DFT results

Calculations on a free-standing (111) film of 2 cation layers cut from brookite (Pbca) TiO2 (indexed on a 9.2 × 5.4 × 5.1 Å cell, bare) with r²SCAN+rVV10 (remark: not checked against measurements) yield an ECN of cation layer 1 from the higher-vacuum-level face of 4.9 and an ECN of cation layer 2 from the higher-vacuum-level face of 4.6.